First-principles data

Formula; Symmetry; Case; Method; Remark; Result
Ta2O2F3; C2/c; Sb substituting for Ta, 1 in 8; r2SCAN meta-GGA; doubtful: it includes the strain energy of another functional's geometry; substitution energy 2.87 eV
VFeCo2N; Pmmm; -; DFT (PBEsol); -; "density of states within about 0.4 eV of the Fermi energy 1.097 states/eV per atom; spin polarisation near the Fermi level -19.79 %; maximum atom-resolved spin moment 1.663 μB; VFe3N–VCo3N mixing energy (P4/mmm endmembers as reference) -17.14 meV atom⁻¹"